DFT results

(0001) surface of ruthenium carrying 4.0 Cl per nm² on the terrace, etch step *RuOCl2 + *Cl → RuOCl3(g) (the Ru is an adatom, and takes Cl from the terrace), 1.01 nm² cell
functional: r2SCAN+rVV10
remark: not checked against measurements; the open-shell product is less sure
E$_{rxn}$ to the isolated products: 6.06 eV
desorption energy of the product molecule: 5.64 eV
E$_{des}$ (from the most stable adsorbed form found): 6.13 eV

Ge(100)-(2×1):Cl with one Cl on each dimer atom, etch step (*Ge)GeCl3 + *Ge-Cl → *Ge-*Ge + GeCl4(g), where the two that stay were already bonded before the step (GeCl4 leaving, with a neighbour's Cl; once the site has reacted with 2 Cl2), 1.28 nm² cell
functional: HSE06-D3(BJ)//r2SCAN+rVV10
remark: not checked against measurements; includes the strain of a crowded layer
ΔE to the adsorbed final state, prior to desorption: -0.23 eV

*N(CH$_{3}$)$_{2}$ → *CH$_{3}$NCH$_{2}$ + *H over Cu(111)
functional: r2SCAN+rVV10//rev-vdW-DF2
remark: not checked against measurements
reaction energy for separately adsorbed reactants and products: 0.20 eV

*MoO$_{2}$Br$_{2}$ → *MoOBr$_{2}$ + *O over Mo(111)
functional: rev-vdW-DF2
remark: this method puts whole depositions too far uphill
reaction energy for separately adsorbed reactants and products: 0.03 eV

hydroxylated monoclinic HfO2(001), with 7.6 bridging OH per nm², reaction O-H* + (O)2Hf(NEtMe)2* → (O)3Hf(NEtMe)* + HNEtMe (later ligand exchange; following O-H* + Hf(NEtMe)4 → O-Hf(NEtMe)3* + HNEtMe and then O-H* + O-Hf(NEtMe)3* → (O)2Hf(NEtMe)2* + HNEtMe; the grafted Hf is bonded to three O of the surface), 1.06 nm² cell
functional: ωB97M-V//r2SCAN+rVV10
remark: not checked against measurements; may be largely strain
energy of reaction to the separated products: 1.03 eV
energy change of reaction up to the adsorbed products: -0.33 eV
desorption energy E$_{des}$ (gaseous product): 1.36 eV

amorphous Si3N4 with 4.3 NH2 and 4.3 NH per nm², reaction N-H* + Si3H8 → N-SiH2(SiH3)* + SiH4, 1.16 nm² cell
functional: HSE06-D3(BJ)//r2SCAN+rVV10
remark: not checked against measurements; its edge-sharing tetrahedra may be unusually reactive; one patch of a glass that a learned potential made; other bonds change too; the slab has a lower form
reaction energy with the products still adsorbed, referenced to the separated reactants: -1.21 eV
overall energy change of reaction from isolated reactants to isolated products: -0.80 eV
desorption energy E$_{des}$ of the gas-phase product: 0.41 eV

the reaction AlCpCl2* → AlCpCl* + Cl* on Al-terminated θ-CuAl2(001)
functional: rev-vdW-DF2
remark: this method puts whole depositions too far uphill
reaction energy for separately adsorbed reactants and products: 0.12 eV

α-quartz SiO2(0001) with 9.7 F per nm², etch step (*O)2SiF2 + ClF3(g) → (*O)SiF3 + *OClF2 (ClF3 breaking the Si-O back bond), 1.44 nm² cell
functional: r2SCAN+rVV10
remark: not checked against measurements; other bonds change too
reaction energy from the separated reactants to the product: 0.40 eV

SiH$_{3}$SiH$_{2}$SiH$_{2}$(ads) → SiH$_{2}$SiH$_{2}$(ads) + SiH$_{3}$(ads) on mixed-terminated (Co/Si) CoSi(100)
functional: rev-vdW-DF2
remark: not checked against measurements; an adsorbate has partly split
reaction energy for separately adsorbed reactants and products: 0.04 eV

the reaction Al(CH3CH(CH2)CH3)2Cl* → Al(CH3CH(CH2)CH3)Cl* + CH3CH(CH2)CH3* on Al-terminated γ-TiAl(110)
functional: optB88-vdW//rev-vdW-DF2
remark: this method puts whole depositions too far uphill
reaction energy for separately adsorbed reactants and products: -0.10 eV

Ta(110) with 3.3 Cl per nm² on its terrace, etch step *TaCl3 + *Cl → TaCl4(g) (the Ta is an adatom, and takes Cl from the terrace), 1.23 nm² cell
functional: rev-vdW-DF2//r2SCAN+rVV10
remark: not checked against measurements
energy change to the adsorbed product in its lowest-energy binding mode found: 0.35 eV

the reaction TaNBr3* + H* → TaNBr2* + HBr* on N-terminated ε-TaN(10-11)
functional: optB88-vdW//rev-vdW-DF2
remark: this method puts whole depositions too far uphill
reaction energy for separately adsorbed reactants and products: 2.11 eV